## ordered Ba0.75Sr0.25SnO3 (space group #25), +2.4% uniaxial strain along [100]
MACE-MPA-0 (machine-learned potential) results
strain energy Es: 5.106 meV atom⁻¹
uniaxial stress (tension positive): 4.684 GPa

## Mo2S2SeTe (space group P3m1), -1% biaxial strain in the (0001) plane
rev-vdW-DF2 results
strain energy Es: 2.918 meV atom⁻¹
⟨σ∥⟩ (tension positive): -2.268 GPa

## NiMgO2 (space group #12), +1.5% biaxial strain in the (001) plane, other dimensions held
rigid-ion Morse (force field) results
strain energy Es: 5.352 meV atom⁻¹
⟨σ∥⟩ (tension positive): 5.821 GPa

## Hf2ZrTi2N5 (space group R3m), +1.5% biaxial strain in the (0001) plane
PET-OMat-S (machine-learned potential) results
strain energy Es: 6.438 meV atom⁻¹
⟨σ∥⟩ (tension positive): 6.176 GPa